optB88-vdW//rev-vdW-DF2 predicts that (CH3)3CNH2 adsorbed on Co(0001) (remark: the same calculation in rev-vdW-DF2 missed its lab check) has a chemisorption or physisorption energy (negative if bound) of -1.21 eV and an E_f [CH4(g)/NH3(g)/H2(g) reference] of 1.39 eV.
DFT (PBEsol) predicts that polar orthorhombic (Pca21) ZrO2 with Gd on 12.5% of the cation sites and compensating vacancies on 3.12% of the O sites ((111) film at +2% biaxial strain, one quasi-random Zr28Gd4O62 cell) (remark: not checked against measurements; the polar phase is strongly distorted; a more distorted form of the stress-free polar phase is lower; linear only in small fields) has a mean static relative permittivity at constant strain of 34.6, an ε⊥ (static, normal to the film plane, fixed strain) of 31.7, a static dielectric tensor component ε11 at fixed strain, with 1 along the long axis a of 23.8, a static dielectric constant along b at fixed strain of 32.7 and a static relative permittivity εr along the polar c-axis at constant strain of 47.3.
rev-vdW-DF2 gives Al(C2H5)2(CH3O) adsorbate on Al3Ta(110), Al-terminated (remark: some starts fell apart, so it may be short-lived) an Al–O bond length in the adsorbate of 1.88 Å and a C–O bond length in the adsorbate of 1.43 Å.
harmonic transition-state theory on rev-vdW-DF2 gives the reaction Co(iPr-amd)* → Co(CH3CH(CH2)NC(CH3)NCH(CH3)CH3)* + H* on Al/Co-terminated CoAl(110) (iPr-amd: N,N'-diisopropylacetamidinate) (remark: this method missed its lab check on barriers; the program warned about an electronic state) a log10 of the forward rate constant in s⁻¹ at 200 °C of 7.0, a log10 of the forward rate constant in s⁻¹ at 300 °C of 8.3, a log10 of the forward rate constant in s⁻¹ at 400 °C of 9.2 and a lg(k_rev/s⁻¹) at 300 °C, site-normalised, unit coverages of 4.7.
r²SCAN+rVV10 gives a wurtzite ZnO (0001) slab model (space group P63mc, 10 cation layers, no substrate) (zero adsorbate coverage) (remark: not checked against measurements; the relaxation didn't fully converge) an avg. cation Bader charge, cation layer no. 1 from positive polar face of 1.06 e, an avg. cation Bader charge, cation layer no. 2 from positive polar face of 1.25 e, an avg. cation Bader charge, cation layer no. 3 from positive polar face of 1.27 e, an avg. cation Bader charge, cation layer no. 4 from positive polar face of 1.27 e, an avg. cation Bader charge, cation layer no. 5 from positive polar face of 1.27 e and an avg. cation Bader charge, cation layer no. 6 from positive polar face of 1.27 e.
r²SCAN with HSE06 band edges gives Ir_Ga in ZnInGaO4 (indium gallium zinc oxide) in No. 160 a ZPL energy for electron capture by the +2 charge state of 1.95 eV, a dFC (electron capture, initial charge state +2) of 0.61 eV, a mean phonon energy of the q → q − 1 electron-capture transition with q = +2 of 67 meV, a Huang–Rhys factor (lower bound) for electron capture in the +2 charge state of 9.1, a classical electron capture barrier for charge state +2 of 0.73 eV and an emission bandwidth at 300 K for electron capture by a center of charge +2 of 0.52 eV.
transition-state theory on optB88-vdW//r²SCAN+rVV10 gives the reaction Ru(tmm)(CO)3 → Ru(tmm)(CO)2* + CO* (Ru(tmm)(CO)3 = tricarbonyl(trimethylenemethane)ruthenium) at a full inhibitor layer of acetylacetone (enol) (bound by Hacac → C5H7O2* + ½ H2; 2.5 per nm²), less one molecule per cell, on clean Ru(0001) surface (at a gas pressure of 10 Pa, in a 1.57 nm² simulation cell) (remark: not checked against measurements; from a constrained structure, not a true saddle; the top may be a constrained point on the way into the layer; with estimated vibrations) a decadic logarithm of the rate coefficient in s⁻¹ for reaction out of the adsorbed state at 250 °C of 5.1.
optB88-vdW//PBE0-D3(BJ) gives the gas-phase reaction (CH3)3CNH2 → CH3C(CH2)CH3 + NH3 (remark: not checked against measurements) a molar enthalpy of reaction at 298 K of 53.7 kJ/mol.
hybrid DFT (HSE06) predicts that Cu_Ti in anatase (titanium dioxide) (most stable geometry for each charge state) (remark: the supercell may bias an open shell's anisotropy; not checked against measurements) has a biaxial strain coefficient of the formation energy ((001) plane, tensile strain positive) in charge state -2, Fermi energy at the valence-band maximum of -97 meV/% and a strain sensitivity of the charged-state formation energy at the VBM, q = -2, uniaxial tensile stress along [100], signed per unit tensile strain of -39 meV/%.
DFT (r2SCAN) gives S on N's site in wurtzite GaN in P63mc (charge +1) (remark: such values missed their lab check, which had only other elements) a Ga 2p core-electron binding energy shift ΔCEBE referenced to defect-free bulk (initial-state model, mean of 4 atoms at a distance of 2.3 Å from the defect centre) of 0.84 eV and an initial-state Ga 2p core-level shift ΔEB with respect to the perfect crystal for the atom at 3.2 Å from the defect centre of 0.49 eV.
B3LYP-D4/C-PCM predicts that the transition state in the aqueous cleavage of the Si-Si bond of SiH(GeH3)2-SiH3 (a cluster model of SiGe) by HF (3 further explicit waters, etchant at 1 mol/L, direct path with no adduct; at this point: Si-F forms, Si-Si breaks and 3 H transfers) has a Si(central)–Si(leaving) bond length of 3.515 Å, a modulus of the imaginary frequency ωi of 178 1/cm, a Si···F distance for the bond being formed of 1.665 Å and an angle between the incoming and leaving groups at the reaction center of 179 degrees.
HSE06 on r²SCAN geometries gives an H atom (of a hydroxyl; nearest O at 0.971 and 2.15 Å; its O has Ga at 2.02 Å (which has 5 O), Ga at 2.02 Å (5 O), Zn at 2.29 Å (5 O)) at interstitial H (charge -1; as a hydroxyl; nearest metals Ga at 2.5 Å, Ga at 2.6 Å, Zn at 2.7 Å, Zn at 2.7 Å and Zn at 3.0 Å) in non-crystalline In–Ga–Zn oxide with [In]:[Ga]:[Zn] = 2:1:2 (remark: such values missed their lab check, which had only other elements; a learned potential made the glass; it may ionize in a larger cell; metals trap two of the electrons, and in HSE06 such forms are almost never as stable as charge +1; includes a lasting rearrangement of the glass) a nuclear quadrupole coupling constant C_Q of ²H of 0.281 MHz and a η (EFG) of 0.07.